Simulation summary

* low-density amorphous InGaZnO4 (4.75 g/cm³), O atom (bonded to 2 In and 1 Ga at 1.86 to 2.11 Å), pristine, quenched model 3: r2SCAN with semicore states (remark: such values missed their lab check; a learned potential made the glass) ¹⁷O quadrupole coupling constant (C_Q) 4.95 MHz